Simulation summary

Ga5N2Sb3 in R3m, no. 160
functional: r2SCAN
remark: without LO-TO splitting
highest-frequency Γ mode without LO–TO splitting: 622 cm^-1

TaMnIrAl in F-43m, no. 216, +1.5% uniaxial strain along [111]
functional: HSE06
remark: without LO-TO splitting
highest-frequency Γ mode without LO–TO splitting: 323 cm^-1

ScMnAsO in P4/nmm, no. 129, +1% biaxial strain in the (001) plane
functional: r2SCAN
remark: without LO-TO splitting
highest-frequency Γ mode without LO–TO splitting: 498 cm^-1

Mg2SnSiN4 in I-42m, no. 121
functional: r2SCAN
remark: without LO-TO splitting
highest-frequency Γ mode without LO–TO splitting: 783 cm^-1